Computed values

glassy Te0.42Ge0.24Se0.24As0.1 by r2SCAN+rVV10 (remark: a learned potential made the glass; this method failed its lab check; its conductivities tend to be low) → Allen-Feldman thermal conductivity at 100 K 0.120 W/m·K, Allen-Feldman thermal conductivity at 150 K 0.125 W/m·K, Allen-Feldman thermal conductivity at 200 K 0.127 W/m·K, Allen-Feldman thermal conductivity at 250 K 0.128 W/m·K, Allen-Feldman thermal conductivity at 400 K 0.129 W/m·K, Allen-Feldman thermal conductivity at 500 K 0.129 W/m·K
glassy Hf0.75Si0.09Zr0.09Ta0.07O2.04 by r2SCAN+rVV10 (remark: a learned potential made the glass; this method failed its lab check; its conductivities tend to be low) → Allen-Feldman thermal conductivity at 600 K 0.958 W/m·K